Simulation summary

| crystal | symmetry | case | method | remark | result |
|---|---|---|---|---|---|
| GeHgS2 | P-3m1 | - | PET-OMAD-S (machine-learned potential) | without LO-TO splitting | highest Γ-point phonon frequency 392 cm^-1 |
| intermetallic Sc3Al | I4/mmm | - | PBEsol | - | ρ(300 K) 52 μΩ cm |
| NiAs-type SnCu | P63/mmc | +1% biaxial strain in the (0001) plane | HSE06 | without LO-TO splitting | highest Γ-point phonon frequency 227 cm^-1 |
| Re3Al2Si4 (rhenium aluminum silicide) | C2 | - | PET-MAD-S 1.6 (machine-learned potential) | - | frequency of the lowest Γ-point optical mode (negative values denote imaginary frequencies) 109.9 cm^-1 |
| Cu3WAs2 | P-4m2 | - | PET-OMat-S (machine-learned potential) | - | modulus of rigidity (Hill average) 42.01 GPa; aggregate Young's modulus Y (VRH) 113.7 GPa; c11 160.0 GPa; c12 95.74 GPa; c13 109.1 GPa; c33 252.3 GPa |
| CsBC | P-6m2 | - | r2SCAN | - | formation energy 0.7 eV atom⁻¹ |
| MgSbAs | I212121 | - | rMS-RPBEl | - | mean atomic volume 28 Å3/atom |
| Cr3Si-type Mo3Sn | - | -3% biaxial strain parallel to (001), zero out-of-plane strain | HSE06 | without LO-TO splitting | highest Γ-point phonon frequency 290 cm^-1 |
| TiNbP2 | P-3m1 | - | HSE06 | without LO-TO splitting | highest Γ-point phonon frequency 400 cm^-1 |
| BaRh2GaAs | I4mm | -1% biaxial strain in the (100) plane | SevenNet-0 (machine-learned potential) | - | ΔE vs. the undeformed cell 1.009 meV per atom; average in-plane stress (σxx + σyy)/2 (tensile > 0) -0.755 GPa |
| MgZn2S3 (magnesium zinc sulfide) | R3m | - | r2SCAN | - | mean phonon thermal conductivity κph at a temperature of 300 K 15.01 W/m-K; lattice thermal conductivity perpendicular to the c axis at room temperature 16.39 W/m-K; c-axis κ_lat at room temperature 12.23 W/m-K; average lattice thermal conductivity of the isotopically pure crystal at room temperature 15.62 W/m-K |
| intermetallic PdPtAuCu2 | Cm | - | PET-OMat-S (machine-learned potential) | - | mean atomic volume 15 Å3/atom |